First-principles data

| Formula | Space group | Theory | Remark | Alloy formation enthalpy from the P2/m parent compounds BiSbTe3 and ScSbTe3 [meV per atom] |
|---|---|---|---|---|
| BiSb2ScTe6 | Pm | r2SCAN+rVV10 | doubtful: it includes the strain energy of another functional's geometry | -4.176 |